crystal	space group	system	theory	average DOS within approximately ±0.4 eV of the Fermi level [states/eV per atom]
TiHf₃Se₄Te₄	P3m1	in the unit cell of TiPt₃Se₄Te₄	PBE+D3(BJ)	0.322